When neutral selenium on the tellurium site in a sheet of CuBiSeTe (simulation box of 32 atoms) is calculated with HSE12, the calculated width of the largest electronic gap close to E_F is 0.987 eV and the calculated energy of the lowest unoccupied state relative to the highest occupied state is 0.987 eV. When Ta3Nb3Ga2N2 in Cm is calculated with r2SCAN, the crystal density is 11.41 g/cm³, the average distance from each atom to its closest neighbor is 2.264 angstrom, the unit cell dimension a is 10.58 angstrom, the lattice parameter b is 3.295 angstrom, the unit cell dimension c is 8.257 angstrom and the angle between the a and c axes of the conventional cell is 90.06 °.